## KAs(N3) in P-42m
r2SCAN+rVV10 results
density: 2.49 g/cm³
energy above competing phases: 246 meV/atom
cohesive energy: 3.69 eV/atom

## Ti3Li5O8 in R-3m, #166
r2SCAN+U results
density: 3.58 g/cm³
energy above competing phases: 34 meV/atom
states at Fermi level: 0.15 per eV per atom

## Al2NiCa in Cmcm, #63
r²SCAN results
density: 3.40 g/cm³
energy above competing phases: -18 meV/atom
cohesive energy: 3.98 eV/atom
states at Fermi level: 0.45 per eV per atom

## Eu(PF6)Cl in P4/nmm
r2SCAN+rVV10 results
density: 4.34 g/cm³
energy above competing phases: 4 meV/atom
cohesive energy: 4.50 eV/atom

## gamma-FeLiO2
PBE results
density: 4.26 g/cm³
energy above competing phases: 98 meV/atom
cohesive energy: 4.76 eV/atom
experiment: FeLiO2 (cubic, Fm-3m): density 4.368 g/cm³ (single crystal)

## FeRb2O3 in C2/c, #15
r²SCAN results
density: 4.54 g/cm³
cohesive energy: 4.07 eV/atom

## Mo2Hf3N3 in I4/mmm, #139, spin-paired calculation
r²SCAN results
density: 12.50 g/cm³
cohesive energy: 7.07 eV/atom
states at Fermi level: 0.19 per eV per atom

## Mn2La9I8 in P-3m1, #164
PBE results
density: 6.58 g/cm³
energy above competing phases: 15 meV/atom
cohesive energy: 3.86 eV/atom
states at Fermi level: 0.56 per eV per atom

## Li11BiO8 in P-3m1
r²SCAN results
density: 3.84 g/cm³
energy above competing phases: 36 meV/atom
cohesive energy: 3.96 eV/atom

## Bi2CsF7 in P63/mmc, #194
PBE results
density: 5.90 g/cm³
energy above competing phases: 38 meV/atom
cohesive energy: 3.88 eV/atom

## ordered K0.5Na0.5Si4 in P21/c, #14
r2SCAN+rVV10 results
density: 1.99 g/cm³
energy above competing phases: 81 meV/atom
cohesive energy: 4.03 eV/atom

## Ti2Sc2B5C in P-3m1, #164
r²SCAN results
density: 4.01 g/cm³
cohesive energy: 6.49 eV/atom
states at Fermi level: 0.191 per eV per atom